PBEsol run on NpN [Fm-3m], Hf substituting for Np, 1 in 16 finished: lattice constant a = 4.774 Å, average of the 6 shortest interatomic distances from the doping site = 2.292 Å, ΔV_atom/V_atom = -1.213 %
HSE06 run on PtS [P42/m] finished: lattice constant a = 6.425 Å, unit-cell parameter c = 6.593 Å, theoretical density = 11.09 g cm⁻³, average nearest-neighbor distance = 2.317 Å, avg. distance from S to its 4 NNs = 2.331 Å [experiment: PtS (P42/mmc): density 10.25 g/cm³]
r2SCAN run on GeSi₂ [#194], substitutional phosphorus on the silicon site (next to 4 Si), substituted fraction x = 1/24 finished: lattice constant a = 3.885 Å, unit-cell parameter c = 19.13 Å, average of the 4 shortest interatomic distances from the doping site = 2.353 Å, ΔV_atom/V_atom = -0.396 %
r2SCAN run on tetragonal TiZn₂O₄, substitutional vanadium on the titanium site, substituted fraction x = 1/4 finished: lattice constant a = 5.993 Å, unit-cell parameter c = 8.354 Å, average of the 6 shortest interatomic distances from the doping site = 1.946 Å, ΔV_atom/V_atom = -0.537 %
r2SCAN run on chromium molybdenum vanadium nitride Cr₂MoVN₄ [#187] finished: lattice constant a = 2.764 Å, unit-cell parameter c = 10.50 Å, theoretical density = 7.333 g cm⁻³, average nearest-neighbor distance = 2.054 Å, shortest interatomic distance d_min = 2.035 Å
PBEsol run on GdCuO2 [P63/mmc], Eu substituting for Gd, 1 in 8 finished: lattice constant a = 3.597 Å, unit-cell parameter c = 11.24 Å, average of the 6 shortest interatomic distances from the doping site = 2.342 Å, ΔV_atom/V_atom = 0.328 %
r2SCAN run on Ni₆Sn₇Bi intermetallic [#6], substitutional gallium on the tin site (site 5 of 7), substituted fraction x = 1/14 finished: lattice constant a = 5.219 Å, unit-cell parameter b = 4.059 Å, unit-cell parameter c = 11.99 Å, average of the 5 shortest interatomic distances from the doping site = 2.555 Å, ΔV_atom/V_atom = -1.293 %
r2SCAN run on lanthanum tin antimonide La₄SnSb₂ [#122] finished: lattice constant a = 9.760 Å, unit-cell parameter c = 9.769 Å